According to optB86b-vdW on r²SCAN geometries, Si migration by the vacancy mechanism in TiAl3 (I4/mmm) (on Al's site, paired with a vacancy of Al) (remark: the same calculation in r2SCAN missed its lab check; an upper bound) has an extrinsic diffusion activation energy (fixed vacancy concentration) of 0.77 eV.

At the harmonic transition-state theory on r²SCAN+rVV10//rev-vdW-DF2 level, the reaction CH3C(C)CH2* → CH2C(C)CH2* + H* on Mo/N-terminated β-Mo2N(001) (remark: the same calculation in rev-vdW-DF2 missed its lab check on barriers) shows a log10 k_f(200 °C) in s⁻¹ of 9.5, a log10 k_f(300 °C) in s⁻¹ of 10.1, a log10 k_f(400 °C) in s⁻¹ of 10.4 and a lg(k_rev/s⁻¹) at 300 °C, site-normalised, unit coverages of 4.5.

According to r²SCAN, Al at the Σ13 (510)[001] symmetric tilt grain boundary in bcc Mo (one solute atom per 0.76 nm²) (remark: only its sign was checked against measurements) has an effect of solute on work of separation, per solute atom, Rice-Wang (positive = cohesion-enhancing, negative = embrittling), ground-state solute site on either fracture surface of -0.99 eV and a change in work of separation per unit area (solute at its most stable site on either fracture surface) of -0.21 J m-2.

According to HSE06 + Boltzmann transport with a constant mean free path, C15 KBi2 (structure optimized with r2SCAN) (remark: the same calculation in r2SCAN missed its lab check; without dispersion, so weakly bound layers or chains may lie too far apart) has an apparent charge-carrier density from the modulus of the mean Hall constant at 295 K of 9.74 ×10²² cm⁻³ and a Hall-effect mobility at 295 K per nm of carrier mean free path of 0.441 cm²/Vs.

According to RPBE on rescaled r²SCAN geometries, a free-standing 0.57 nm diameter [110] nanowire of ruthenium aluminide (RuAl) (Pm-3m) (8 atoms per unit cell, composition Al4Ru4) (remark: functionals differ widely on its moments; its moments gain little, and may vanish with more k-points) has a density of states at the Fermi level of 0.889 states/(eV atom).

According to r²SCAN, an O atom (bonded to 3 In and 1 Zn; 3.21 Å from the defect) at an O vacancy holding one H (charge +1; as H on metal; the missing O was bonded to 2 In and 1 Zn; nearest metals In at 2.1 Å, In at 2.1 Å, Zn at 2.2 Å, In at 3.2 Å and Zn at 3.2 Å) in amorphous In-Ga-Zn oxide (In:Ga:Zn = 5:1:3) (remark: not checked against measurements; a learned potential made the glass; without the cell's charged background, about 0.2 eV higher per unit of positive charge; with the core hole its sign may differ) has a ΔE_B(O 1s, initial state) with respect to the pristine-film O average of -0.07 eV and a defect-induced initial-state shift in the O 1s binding energy of the same atom of 0.06 eV.

According to ωB97X-D3(BJ), the transition structure for formation of NbHF4 and SiF(CH3)3 via gas-phase ligand exchange of NbF5 with SiH(CH3)3 (singlet PES) has a Si-F distance (forming bond) of 1.94 Å and a Mayer bond order (MBO) of the Si–F bond being formed of 0.46.

At the ωB97M-V//ωB97X-D3(BJ) level, electron-impact cracking of SiF2ClI gas to SiFClI⁺ + F + 2e⁻ (remark: not checked against measurements) shows a thermodynamic threshold energy at 0 K of 14.37 eV.

According to r²SCAN+rVV10, Co adatom on a free-standing InSe monolayer containing a single top-layer Se vacancy (at the preferred binding site) has an atom height above the monolayer mid-plane of 0.14 Å, a Bader charge of Co of -0.31 e, a m_Hirshfeld(Co) of 1.00 μB, a total spin moment M_tot of 1 μB and a nearest-neighbour Co–In distance of 2.50 Å.

At the HSE level, Te on C's site in C (Fd-3m) (charge -1, 1 unpaired electron, Te relaxed off the site) (remark: from a small supercell, whose images affect the defect strongly) shows a Te self-force constant along the softest principal axis of 35.6 eV/Å², an on-site force constant of Te along the intermediate principal axis of 47.0 eV/Å² and a maximum principal value of the onsite force-constant tensor Φ_ii of the tellurium atom of 59.8 eV/Å².

According to r²SCAN+rVV10, the reaction N-H* + Zr(NMe2)4 → N-Zr(NMe2)3* + HNMe2 (first ligand exchange) on Si(100)-(2×1), with one NH2 and one H on each dimer, and every NH2 on the same side of the row (1.18 nm² cell) (remark: this method missed its lab check on barriers) has a reaction barrier with respect to the adsorbed initial state of 0.42 eV, an energy of the transition state with respect to the infinitely separated reactants of -0.58 eV, a reverse energy barrier from the product state before desorption of 0.69 eV and an effective barrier with desorption included (largest climb from any state to a later one along the reaction path) of 0.71 eV.

According to harmonic transition-state theory on RPBE//rev-vdW-DF2, *CH3C(CH3)N → *CH3C(CH2)N + *H on Al3Ta(110) (Al-terminated) has a log10 k_f(200 °C) in s⁻¹ of -2.1, a log10 k_f(300 °C) in s⁻¹ of 0.3, a log10 k_f(400 °C) in s⁻¹ of 2.0 and a lg(k_rev/s⁻¹) at 300 °C, site-normalised, unit coverages of 9.5.

At the r²SCAN level, migration of the C interstitial in HZO (HfZrO4) (Pc) (an ordered alloy, path: the lowest for long-range travel along one line, charge +4) (remark: not checked against measurements) shows an activation energy for migration of 1.07 eV.

According to r²SCAN+rVV10, WF6(ads) on freestanding ML-WS2 (intact molecule, surface coverage 0.72 nm^-2) has a net charge of the adsorbed species by Bader partitioning of -0.04 e and an adsorption-induced vacuum level shift of 0.00 eV.

At the r²SCAN on HSE06 geometries level, a defect pair of N incorporated on the O sublattice and an interstitial H atom in monoclinic hafnium oxide (charge +1, spin 1/2, on the O site with 3 Hf at a mean 2.08 Å, about C1 symmetry, nucleus: O with 3 Hf at 2.05 to 2.16 Å, 2.5 Å from the atom with the most spin) (remark: this charge is never the stable one; the sign means little, as η is near 1) shows an electric quadrupole interaction constant eQV_zz/h of O-17 of 1.03 MHz.

According to HSE, the adsorbed Ni atom on suspended single-layer penta-PdSe2 (remark: such values missed their lab check) has a (0/−1) thermodynamic transition level above the valence band edge of 1.72 eV, a (0/−1) thermodynamic transition level below the conduction band edge of 0.49 eV and a (0/-1) charge transition level relative to the vacuum level of -4.26 eV.

According to optB88-vdW//rev-vdW-DF2, SiCl adsorbed on Si-terminated CoSi2(111) precovered with 16.1 Si per nm² (1.12 nm² cell) (remark: the same calculation in rev-vdW-DF2 missed its lab check on clean surfaces) has a ΔE_f (vs. SiH4(g), HCl(g), H2(g)) of -0.78 eV and a ΔE_ads relative to the clean surface (positive = weaker adsorption) of 0.50 eV.

According to PBEsol + Boltzmann transport with a constant mean free path, CsCl-type LaZn (structure optimized with r2SCAN) (remark: not checked against measurements; the lattice has imaginary phonons at 295 K in one or more functionals) has a three-axis average of the transverse orbital MR at a field-mean free path product of 100 T nm of 0.78 %, a three-axis average of the transverse orbital MR at a field-mean free path product of 1000 T nm of 18 %, a relative resistivity change from orbital motion in a longitudinal magnetic field, averaged over three axes at Bℓ = 100 T nm of 0.33 % and a relative resistivity change from orbital motion in a longitudinal magnetic field, averaged over three axes at Bℓ = 1000 T nm of 4.9 %.

According to r²SCAN+rVV10, a coherent epitaxial Cu film on Ta(110) has a lower principal misfit strain (positive if stretched) (against its own fcc (111)) of 6.8 %, a higher principal misfit strain (positive if stretched) (against its own fcc (111)) of 30.8 % and an equi-biaxial in-plane strain referenced to volume-matched bcc (110) (positive = tensile) of 16.6 %.

At the transition-state theory on CCSD(T)//PBE0-D3(BJ) level, the gas-phase reaction InEt2(hmds) → InHEt(hmds) + C2H4 (hmds: bis(trimethylsilyl)amido) (remark: not checked against measurements) shows a log10 of the high-pressure-limit unimolecular rate constant k∞ in s⁻¹ at 200 °C of -7.3, a log10 of the high-pressure-limit unimolecular rate constant k∞ in s⁻¹ at 300 °C of -3.7 and a log10 of the high-pressure-limit unimolecular rate constant k∞ in s⁻¹ at 400 °C of -1.2.

At the harmonic transition-state theory on optB88-vdW//rev-vdW-DF2 level, the reaction Ir(EtCp)* + H* → Ir* + EtCpH* on Si-terminated IrSi(011) (axes b < a < c) (EtCpH: 1-ethylcyclopentadiene) (remark: the same calculation in rev-vdW-DF2 missed its lab check on barriers; the saddle is only one stage's, and another may be higher; a much lower path may exist; DFT didn't follow the whole path) shows a base-10 logarithm of the per-site forward rate constant in s⁻¹ at 200 °C and unit coverages of -12.0, a base-10 logarithm of the per-site forward rate constant in s⁻¹ at 300 °C and unit coverages of -7.8, a base-10 logarithm of the per-site forward rate constant in s⁻¹ at 400 °C and unit coverages of -4.8 and a lg(k_rev/s⁻¹) at 300 °C, site-normalised, unit coverages of 2.0.

According to transition-state theory on optB88-vdW//r²SCAN+rVV10, the reaction [C2H5O]* + Ru(EtCp)(dmpd) → dmpd* + [C2H5O]Ru(EtCp) (Ru(EtCp)(dmpd) = (2,4-dimethylpentadienyl)(ethylcyclopentadienyl)ruthenium) at a full inhibitor layer of ethanol (bound by EtOH → C2H5O* + ½ H2; 6.7 per nm²) on pristine TiN(100) (1.78 nm² supercell, gas pressure 10 Pa) (remark: not checked against measurements; from a constrained structure, not a true saddle; its electronic state is in doubt; the final products' energy is unknown; with estimated vibrations) has a lg(r_net / s⁻¹) per site, competing pathways excluded, T = 150 °C of -70.5, a lg(r_net / s⁻¹) per site, competing pathways excluded, T = 250 °C of -57.3 and a lg(r_net / s⁻¹) per site, competing pathways excluded, T = 350 °C of -48.3.

At the scalar-relativistic r²SCAN level, the Na + Ru system (two neutral atoms in free space) (lowest-energy state found, with respect to the isolated atoms) (remark: not checked against measurements) shows a V(r = 1.8 Å) of 2.556 eV, a V(r = 2 Å) of 0.628 eV, a V(r = 2.2 Å) of -0.379 eV and a V(r = 2.4 Å) of -0.874 eV.

According to r²SCAN, the Σ83 (735)[11-2] symmetric tilt grain boundary in bcc W has a minimum W-W distance of 2.44 Å.

According to rev-vdW-DF2, substitutional O at the Si site 3.0 Å below the Co/Si-terminated CoSi(100) surface (O shifts off the site during geometry optimization) (remark: this method missed its lab check on pure metals) has an energy of segregation from the corresponding site 4.4 Å deep to this site (negative if favorable) of -0.51 eV.

At the HSE06 on r²SCAN geometries level, a Ga atom (bonded to 5 O at 1.88 to 2.00 Å) in amorphous Ga2O3 (defect-free, melt-quenched sample 4) (remark: such values missed their lab check; a learned potential made the glass) shows a C_Q(⁷¹Ga) of 17.6 MHz.

According to TASK, oxygen vacancy near the interface of (0001)-oriented GaN with Al2O3 (2.9 Å from the N-face GaN (000-1) interface (interface 2) into the amorphous Al2O3, bonded to 3 Al) (remark: one site in one model; includes a wider rearrangement of the stack; a lower structure may be missing; the same calculation in HSE06 missed its lab check) has an effective U for charge state +1 of -0.39 eV.

According to harmonic transition-state theory on r²SCAN+rVV10//rev-vdW-DF2, the surface step CH2CHCHC(ads) → CHCHCHC(ads) + H(ads) on CsCl-structured RuSi(110) with mixed Ru/Si termination (remark: the same calculation in rev-vdW-DF2 missed its lab check on barriers) has a log10 k_f(200 °C) in s⁻¹ of 5.2, a log10 k_f(300 °C) in s⁻¹ of 6.7, a log10 k_f(400 °C) in s⁻¹ of 7.7 and a lg(k_rev/s⁻¹) at 300 °C, site-normalised, unit coverages of 8.5.

At the r²SCAN level, a Ga atom (with a share of the trapped electrons; neighbours O at 1.82, 1.91 and 2.03 Å; nearest metal Zn at 2.49 Å; 2.35 Å from the defect) at an O vacancy (charge 0; the missing O was bonded to 2 Ga and 1 Zn; nearest metals Ga at 2.1 Å, Ga at 2.4 Å, Zn at 2.6 Å, In at 3.6 Å and In at 3.6 Å) in low-density amorphous InGaZnO4 (4.75 g/cm³) (remark: such values missed their lab check; a learned potential made the glass) shows a C_Q(⁷¹Ga) of -27.1 MHz and an asymmetry parameter η of the electric field gradient tensor of 0.63.

According to B2GP-PLYP-D3(BJ)//ωB97X-D3(BJ), the gas-phase dissociation TiF4(py) → TiF4 + pyridine (py: pyridine) (remark: not checked against measurements) has a 0 K bond dissociation energy of 0.90 eV.

According to HSE06 on r²SCAN geometries, an O atom (bonded to 1 In, 1 Ga and 1 Zn; 3.82 Å from the defect) at an O vacancy (charge 0; the missing O was bonded to 1 In and 2 Zn; nearest metals In at 1.2 Å, Zn at 2.3 Å, Zn at 2.4 Å, In at 3.0 Å and Zn at 3.1 Å) in amorphous InGaZnO_x (In/Ga/Zn molar ratio 2/1/3) (remark: such values missed their lab check; a learned potential made the glass; includes a lasting rearrangement of the glass) has a nuclear quadrupole coupling constant C_Q of ¹⁷O of 5.09 MHz.

At the RPBE//rev-vdW-DF2 level, the H-transfer step from adsorbed CH2CNHC to the Ni(111) surface, CH2CNHC* → CH2CNC* + H* (remark: not checked against measurements) shows a surface reaction energy ΔE, each adsorbate in its own cell of -0.03 eV.